r2SCAN run on (110) Ni2Be2P surface [I4mm], no spin finished: work function = 4.94 eV
r2SCAN+rVV10 run on (02-21) Sn2As surface [P-3m1] finished: work function = 4.22 eV
r2SCAN run on (0001) Na3Ti4O8 surface [R-3m] finished: work function = 2.58 eV
r2SCAN run on (116) MgPd4Al3 surface [I4/mmm] finished: work function = 4.33 eV
r2SCAN run on (211) A15 Ta3Sb surface finished: work function = 3.82 eV
r2SCAN run on (100) Sc2MgIr2Sb2 surface [P-4m2] finished: work function = 3.85 eV
r2SCAN run on (221) W3Tc surface [Fm-3m] finished: work function = 4.35 eV
r2SCAN run on (114) Ba3Pt4As4 surface [Immm] finished: work function = 3.47 eV
r2SCAN run on (0001) Ba2C6F3 surface [P-3m1] finished: work function = 2.14 eV
r2SCAN run on (111) Ag3In8Ga surface [Pm-3m] finished: work function = 4.12 eV
PBEsol run on Ir2P [Fm-3m], (111) surface finished: work function = 5.07 eV
PBEsol run on (311) DyRhZn2 surface [Fm-3m] finished: work function = 3.36 eV
r2SCAN run on (110) MnNiSn surface [F-43m] finished: work function = 4.34 eV
r2SCAN+rVV10 run on (0001) Ti2SiTe2 surface [R-3m] finished: work function = 5.12 eV
r2SCAN run on Ba2PbBiO6 [C2/m], (011) surface finished: work function = 3.87 eV
PBEsol run on (211) Ti3Cu surface [Pm-3n] finished: work function = 3.83 eV